First-principles data

hybrid DFT (HSE06) gives ordered KBa0.5Sr0.5Sb (P-4m2) a ΔEf of -0.86 eV atom⁻¹.
DFT-PBEsol predicts that the indium gallium arsenide In5GaAs6 (C222) has a calculated Eg of 0.00 eV.